- AuPt3 (Pmmm): r²SCAN+rVV10 atomic volume 16 Å3/atom
- Be4SO3 (Amm2), -1% equibiaxial strain in (001): GGA-PBEsol atomic volume 9 Å3/atom
- cubic Laves phase NbCr2, +0.5% equibiaxial strain in (001): GGA-PBEsol calculated band-gap energy 0.0 eV
- Zn2Si2P2SbAs (C2): r²SCAN-L conduction-band effective mass 0.24 m_0
- Rb4TeSe (P4/mmm): SevenNet-0 (machine-learned potential) formation energy from the elements -1.0 eV per atom
- ScPdAuSn (F-43m), using the ScPdCuSn cell parameters: DFT-LDA D(E) averaged from about 0.2 eV below to about 0.2 eV above EF 0.380 states/eV per atom, mean Fermi speed 6.446 10⁵ m/s
- CsAcF4 (P4/mmm), uniaxially strained by +3% along [001]: PBEsol+SOC atomic volume 21 Å3/atom
- YNi2P2 (P-3m1): SCAN+rVV10 atomic volume 15 Å3/atom